Simulation summary

When a neutral As vacancy (site 2 of 2) in In3PAs2 [P3m1] (24-atom cell) is calculated with PBEsol (remark: doubtful: the moment doesn't fit the electron count, so bands are partly filled on this k-mesh), the net spin moment of the cell is 0.771 μB and the largest spin moment on one atom is 0.035 μB.
When MgO is calculated with PBE0@PBE, the calculated widest gap near the Fermi level is 7.583 eV and the calculated gap between filled and empty levels is 7.583 eV. In experiments on it, the band gap is 7.8 eV (direct).